Calculated properties

Task: estimate the scalar-relativistic r²SCAN result for an isolated pair of neutral Sn and Re atoms (lowest electronic state found, spin-unrestricted).
Answer: twice the total spin projection (2S_z) at 1.8 Å 3 and twice the total spin projection (2S_z) at 2 Å 3